crystal, symmetry, system, method, remark, result
ScAlN2, P-4m2, -, PET-MAD-S 1.6 (machine-learned potential), -, "average lattice thermal conductivity at room temperature 90.23 W/m-K; κph(300 K) perpendicular to the c axis 101.4 W/m-K; κL,c(300 K) 68.00 W/m-K; Tr(κL)/3 at room temperature with zero isotopic mass variance 90.30 W/m-K"
GaCo2LiO4, I-42m, -, DFT-HSE06, -, frequency of the lowest Γ-point optical mode (negative values denote imaginary frequencies) 179.8 cm^-1
SeOF2, Pca21, -, HSE06+D3(BJ), -, calculated bandgap 5.59 eV
V4InSiC2, P-6m2, on the lattice of V4InGaC2, HSE03, -, calculated bandgap 0.00 eV
MgCdGa4O8, F-43m, on the lattice of MgCdIn4O8, DFT (LDA), -, calculated lowest direct band-gap energy E_dir 1.198 eV
GaIn2YN4, Pmm2, -, DFT-r2SCAN, -, conduction-band effective mass 0.16 m_0
BaSe3, Cmcm, -, HSE12s, -, mh* (harmonic average over directions) 0.648 m_0
AlGa3As2Sb2, R3m, +2% axial strain in the [1-100] direction, DFT-PBEsol, -, frequency of the lowest Γ-point optical mode (negative values denote imaginary frequencies) 38.09 cm^-1
SnMoW, I4/mmm, under biaxial strain of -1% in the (001) plane, DFT-PBEsol, without LO-TO splitting, highest optical phonon frequency at Γ 256 cm^-1
NiAgScMg, F-43m, -, SOGGA, -, formation energy -0.24 eV/atom
ScZn2SbS5O, P1, -, DFT-PBEsol, -, volume 18.3 A^3/atom
W3NbCN3, P3m1, -, PET-OMat-S (machine-learned potential), -, bulk modulus 344 GPa
PbSi4C5, I-4, -, DFT-r2SCAN, -, volume 11.6 A^3/atom
Al4CdAs4S, R3m, under biaxial strain of +0.5% in the (10-10) plane, MVS, -, calculated lowest direct band-gap energy E_dir 2.625 eV
MgHg2ZnTe4, Pmm2, on the lattice of CdHg2ZnTe4, DFT-HSE06, -, calculated bandgap 1.09 eV
ZnSc2Nb3, P4/mmm, -, DFT-r2SCAN, -, frequency of the lowest Γ-point optical mode (negative values denote imaginary frequencies) 64.96 cm^-1